Computed values

We ran r2SCAN on triclinic F₂Hf₃O₅ (P1̄) and found that its formation enthalpy is -3.8 eV atom⁻¹.
When orthorhombic O₁₀ScTaTi₂Zn₂ (Pmmn) is calculated with r2SCAN, the formation enthalpy is -2.9 eV atom⁻¹.